DFT results

half-Heusler VCoSn, holes / r2SCAN + spin-orbit coupling (remark: The undoped crystal's own electrons and holes change the coefficient by 10 μV/K or more up to 10¹⁸ per cm³ at 600 K and up to 10¹⁹ at 900 K, and the second set's often at heavier doping and lower temperature too. Those values hang on the gap, and on giving electrons and holes the same relaxation time) / thermoelectric power at 300 K and a carrier density of 1e+18 cm⁻³ 755 uV/K / thermoelectric power at 300 K and a carrier density of 1e+19 cm⁻³ 557 uV/K / thermoelectric power at 300 K and a carrier density of 1e+20 cm⁻³ 360 uV/K / thermoelectric power at 300 K and a carrier density of 1e+21 cm⁻³ 176 uV/K
Li3SmBi2 (#164), electrons / DFT-HSE06 / thermoelectric power at 300 K and a carrier density of 1e+18 cm⁻³ -8 uV/K / thermoelectric power at 300 K and a carrier density of 1e+19 cm⁻³ -58 uV/K / thermoelectric power at 300 K and a carrier density of 1e+20 cm⁻³ -105 uV/K / thermoelectric power at 300 K and a carrier density of 1e+21 cm⁻³ -45 uV/K
Li2Nb4O11 (C2/m), electrons / HSE06 + spin-orbit coupling / thermoelectric power at 300 K and a carrier density of 1e+18 cm⁻³ -609 uV/K / thermoelectric power at 300 K and a carrier density of 1e+19 cm⁻³ -411 uV/K / thermoelectric power at 300 K and a carrier density of 1e+20 cm⁻³ -214 uV/K / thermoelectric power at 300 K and a carrier density of 1e+21 cm⁻³ -48 uV/K
SrB2S4 (#148), electrons / r2SCAN + spin-orbit coupling / thermoelectric power at 300 K and a carrier density of 1e+18 cm⁻³ -677 uV/K / thermoelectric power at 300 K and a carrier density of 1e+19 cm⁻³ -479 uV/K / thermoelectric power at 300 K and a carrier density of 1e+20 cm⁻³ -283 uV/K / thermoelectric power at 300 K and a carrier density of 1e+21 cm⁻³ -104 uV/K
Suzuki-type Li6MgBr8 (#225), holes / r2SCAN + spin-orbit coupling / thermoelectric power at 300 K and a carrier density of 1e+18 cm⁻³ 659 uV/K / thermoelectric power at 300 K and a carrier density of 1e+19 cm⁻³ 461 uV/K / thermoelectric power at 300 K and a carrier density of 1e+20 cm⁻³ 268 uV/K / thermoelectric power at 300 K and a carrier density of 1e+21 cm⁻³ 102 uV/K
In3AlSb4 (P-43m), holes / HSE06 + spin-orbit coupling / thermoelectric power at 300 K and a carrier density of 1e+18 cm⁻³ 417 uV/K / thermoelectric power at 300 K and a carrier density of 1e+19 cm⁻³ 226 uV/K / thermoelectric power at 300 K and a carrier density of 1e+20 cm⁻³ 78 uV/K / thermoelectric power at 300 K and a carrier density of 1e+21 cm⁻³ 26 uV/K
AgCuGa2Te2Se2 (#5), holes / HSE06 + spin-orbit coupling / thermoelectric power at 300 K and a carrier density of 1e+18 cm⁻³ 400 uV/K / thermoelectric power at 300 K and a carrier density of 1e+19 cm⁻³ 222 uV/K / thermoelectric power at 300 K and a carrier density of 1e+20 cm⁻³ 102 uV/K / thermoelectric power at 300 K and a carrier density of 1e+21 cm⁻³ 46 uV/K
Rb2AgAsS4 (#2), electrons / HSE06 + spin-orbit coupling / thermoelectric power at 300 K and a carrier density of 1e+18 cm⁻³ -423 uV/K / thermoelectric power at 300 K and a carrier density of 1e+19 cm⁻³ -233 uV/K / thermoelectric power at 300 K and a carrier density of 1e+20 cm⁻³ -96 uV/K / thermoelectric power at 300 K and a carrier density of 1e+21 cm⁻³ -37 uV/K
Sc2GeS4 (#62), electrons / HSE06 + spin-orbit coupling / thermoelectric power at 300 K and a carrier density of 1e+18 cm⁻³ -534 uV/K / thermoelectric power at 300 K and a carrier density of 1e+19 cm⁻³ -339 uV/K / thermoelectric power at 300 K and a carrier density of 1e+20 cm⁻³ -167 uV/K / thermoelectric power at 300 K and a carrier density of 1e+21 cm⁻³ -53 uV/K
IrSbS4 (C2/m), holes / r2SCAN + spin-orbit coupling (remark: The undoped crystal's own electrons and holes change the coefficient by 10 μV/K or more up to 10¹⁸ per cm³ at 900 K, and the second set's often at heavier doping and lower temperature too. Those values hang on the gap, and on giving electrons and holes the same relaxation time. r2SCAN usually makes a gap too narrow. HSE06 gives these bands a gap of 1.78 eV) / thermoelectric power at 300 K and a carrier density of 1e+18 cm⁻³ 685 uV/K / thermoelectric power at 300 K and a carrier density of 1e+19 cm⁻³ 487 uV/K / thermoelectric power at 300 K and a carrier density of 1e+20 cm⁻³ 291 uV/K / thermoelectric power at 300 K and a carrier density of 1e+21 cm⁻³ 113 uV/K
IrSbTe (#198), electrons / r2SCAN + spin-orbit coupling (remark: The undoped crystal's own electrons and holes change the coefficient by 10 μV/K or more up to 10¹⁹ per cm³ at 900 K, and the second set's often at heavier doping and lower temperature too. Those values hang on the gap, and on giving electrons and holes the same relaxation time. r2SCAN usually makes a gap too narrow. HSE06 gives these bands a gap of 1.22 eV) / thermoelectric power at 300 K and a carrier density of 1e+18 cm⁻³ -469 uV/K / thermoelectric power at 300 K and a carrier density of 1e+19 cm⁻³ -275 uV/K / thermoelectric power at 300 K and a carrier density of 1e+20 cm⁻³ -114 uV/K / thermoelectric power at 300 K and a carrier density of 1e+21 cm⁻³ -47 uV/K
Y4N2Te2Se (#12), holes / r2SCAN + spin-orbit coupling (remark: The undoped crystal's own electrons and holes change the coefficient by 10 μV/K or more up to 10¹⁸ per cm³ at 600 K and up to 10¹⁹ at 900 K, and the second set's often at heavier doping and lower temperature too. Those values hang on the gap, and on giving electrons and holes the same relaxation time. r2SCAN usually makes a gap too narrow. HSE06 gives these bands a gap of 1.05 eV) / thermoelectric power at 300 K and a carrier density of 1e+18 cm⁻³ 489 uV/K / thermoelectric power at 300 K and a carrier density of 1e+19 cm⁻³ 295 uV/K / thermoelectric power at 300 K and a carrier density of 1e+20 cm⁻³ 125 uV/K / thermoelectric power at 300 K and a carrier density of 1e+21 cm⁻³ 25 uV/K
Ag2SiTe2Se (#36), electrons / r2SCAN + spin-orbit coupling (remark: The undoped crystal's own electrons and holes change the coefficient by 10 μV/K or more up to 10¹⁸ per cm³ at 900 K, and the second set's often at heavier doping and lower temperature too. Those values hang on the gap, and on giving electrons and holes the same relaxation time. r2SCAN usually makes a gap too narrow. HSE06 gives these bands a gap of 1.03 eV) / thermoelectric power at 300 K and a carrier density of 1e+18 cm⁻³ -254 uV/K / thermoelectric power at 300 K and a carrier density of 1e+19 cm⁻³ -99 uV/K / thermoelectric power at 300 K and a carrier density of 1e+20 cm⁻³ -73 uV/K / thermoelectric power at 300 K and a carrier density of 1e+21 cm⁻³ -48 uV/K
antiferroelectric sodium cyanide, holes / HSE06 + spin-orbit coupling / thermoelectric power at 300 K and a carrier density of 1e+18 cm⁻³ 688 uV/K / thermoelectric power at 300 K and a carrier density of 1e+19 cm⁻³ 489 uV/K / thermoelectric power at 300 K and a carrier density of 1e+20 cm⁻³ 293 uV/K / thermoelectric power at 300 K and a carrier density of 1e+21 cm⁻³ 111 uV/K
Ba4SnF10 (#87), electrons / r2SCAN + spin-orbit coupling / thermoelectric power at 300 K and a carrier density of 1e+18 cm⁻³ -617 uV/K / thermoelectric power at 300 K and a carrier density of 1e+19 cm⁻³ -420 uV/K / thermoelectric power at 300 K and a carrier density of 1e+20 cm⁻³ -231 uV/K / thermoelectric power at 300 K and a carrier density of 1e+21 cm⁻³ -85 uV/K
Bi2O2(SeO4) (#68), holes / r2SCAN + spin-orbit coupling / thermoelectric power at 300 K and a carrier density of 1e+18 cm⁻³ 680 uV/K / thermoelectric power at 300 K and a carrier density of 1e+19 cm⁻³ 482 uV/K / thermoelectric power at 300 K and a carrier density of 1e+20 cm⁻³ 284 uV/K / thermoelectric power at 300 K and a carrier density of 1e+21 cm⁻³ 97 uV/K